CeRb₂S₄Sn (P2/m) | r2SCAN+rVV10 | b-axis electron effective mass: 5.5 mₑ
I₂Yb (P3̄m1) | r2SCAN+rVV10 | mn* parallel to the (001) plane: 0.40 mₑ | me* along c: 2.2 mₑ
C₁₂H₁₀CdCl₂N₂O₆ (P2₁/c) | r2SCAN+rVV10 | me*[100]: 3.8 mₑ | b-axis electron effective mass: 4.3 mₑ | effective mass of electrons along the ab-plane normal: 28 mₑ
AuGa₅Te₈ (C2) | r2SCAN+rVV10 | me* along c: 0.13 mₑ | me*[100]: 0.20 mₑ | b-axis electron effective mass: 0.23 mₑ
Cs2AuBr7 (I4/mmm) | r2SCAN+rVV10 | mn* parallel to the (001) plane: 0.24 mₑ
AsAu₂BiK₄ (Amm2) | r2SCAN+rVV10 | me*[100]: 0.17 mₑ | b-axis electron effective mass: 0.67 mₑ | me* along c: 0.88 mₑ
BiO₂₄P₆Ta₃ (R3) | r2SCAN meta-GGA | mn* parallel to the (001) plane: 5.8 mₑ | me* along c: 9.0 mₑ
PrSe₄Tl₂Y (P2/m) | r2SCAN+rVV10 | me*[100]: 0.44 mₑ | b-axis electron effective mass: 0.71 mₑ | effective mass of electrons along the ab-plane normal: 5.4 mₑ
AuLi₃O₃ (P4₂/mnm) | r2SCAN meta-GGA | mn* parallel to the (001) plane: 1.2 mₑ | me* along c: 5.9 mₑ
CuF₉Pd₃ (Cc) | r2SCAN meta-GGA | b-axis electron effective mass: 30 mₑ | electron effective mass in a direction tilted 10 degrees from the perpendicular to the ab plane: 32 mₑ
Rb2VBr4 (I4/mmm) | r2SCAN+U+rVV10 | mn* parallel to the (001) plane: 0.99 mₑ
C4H12Cl4FeP (P63mc) | r2SCAN+rVV10 | mn* parallel to the (001) plane: 46 mₑ | me* along c: 12 mₑ
AsCaP (C2) | r2SCAN meta-GGA | b-axis electron effective mass: 0.38 mₑ | electron effective mass in a direction tilted 3 degrees from the perpendicular to the ab plane: 0.54 mₑ | me* (3° from [100]): 1.1 mₑ
C₃H₄N₂OS (P2₁/c) | r2SCAN+rVV10 | electron effective mass in a direction tilted 3 degrees from the perpendicular to the ab plane: 1.2 mₑ | b-axis electron effective mass: 5.6 mₑ | me* (3° from [100]): 9.1 mₑ
C₄H₁₀N₈O₆ (P1̄) | r2SCAN+rVV10 | me*[100]: 11 mₑ
NaO₈PuS₂ (I4̄) | r2SCAN meta-GGA | mn* parallel to the (001) plane: 48 mₑ | me* along c: 27 mₑ
AgCl₅CsZn (C2/c) | r2SCAN+rVV10 | me* along c: 0.38 mₑ | b-axis electron effective mass: 38 mₑ
CmTeI (Pmmn) | r2SCAN+rVV10 | b-axis electron effective mass: 1.8 mₑ | me*[100]: 2.3 mₑ | me* along c: 4.8 mₑ
C₈H₂₀AgBiI₅N (P1̄) | r2SCAN+rVV10 | electron effective mass along a direction 16° from [101]: 1.5 mₑ | electron effective mass along a direction 11° from [110]: 5.2 mₑ | electron effective mass along a direction 14° from [11̄1̄]: 8.1 mₑ
ClO₈ScTc₂ (P3̄m1) | r2SCAN meta-GGA | mn* parallel to the (001) plane: 0.88 mₑ | me* along c: 3.4 mₑ
Li₂SiTe₄Zn (I4̄) | r2SCAN+rVV10 | mn* parallel to the (001) plane: 0.87 mₑ | me* along c: 0.62 mₑ
C₉H₁₀Cl₂N₂ (P1̄) | r2SCAN+rVV10 | electron effective mass along a direction 16° from [011̄]: 6.9 mₑ | electron effective mass along a direction 18° from [011]: 26 mₑ
Pb₃SSe₂ (Immm) | r2SCAN+rVV10 | me* along c: 0.17 mₑ | me*[100]: 0.17 mₑ | b-axis electron effective mass: 0.18 mₑ
β-tridymite SiO2 (P63/mmc) | r2SCAN meta-GGA | mn* parallel to the (001) plane: 0.61 mₑ | me* along c: 0.62 mₑ [experiment: SiO2 (amorphous): electron mass = 0.5 m_e (film, tunnelling effective mass, thermally grown thin oxide, Fowler-Nordheim tunnelling)]